formula & space group & system & theory & remark & change in the relaxed work of separation per Rh atom (its segregation energy from the crystal to the new surface, negative if it embrittles) [eV] & relative change in the relaxed work of separation (from the pure crystal's) [%] \\
\hline
cubic aluminum & Fm-3m, no. 225 & decohesion at a (111) layer of rhodium atoms substituting for aluminum, Γ_Rh = 3.63 nm⁻² (1 per 4 primitive 2D cells), cell charge q = 0, cleaved between atomic planes spaced by 2.30 Å & r2SCAN meta-GGA & this method missed its lab check & 0.09 & 2.8 \\